formula	system	method	remark	result
unsupported 6-cation-layer slab model of the rutile (P42/mnm) SnO$_{2}$ (101) surface	with 1 adsorbed HCl per face in a 27 Å² surface unit cell	PBEsol on r2SCAN+rVV10 geometries	not checked against measurements	E$_{surf}$ (mean of both faces, relative to the crystal and free HCl at 0 K) 0.39 J/m²; energy above the bulk rutile polymorph (P42/mnm) plus free HCl at 0 K 110.3 meV per cation; [E(slab + n HCl) − E(bare slab) − n E(HCl)]/n -1.980 eV
clean (-111)-oriented monoclinic ZrO$_{2}$ surface	surface Zr atom (bonded to 7 O; 1.4 Å below the surface's top heavy atom; one of 3 alike)	HSE06 ΔSCF on r2SCAN+rVV10 geometries	its lab check passed, but had no case like this; less sure for a transition metal in a compound	Zr 3d5/2 chemical shift referenced to the substrate's own Zr 3d5/2 line -0.25 eV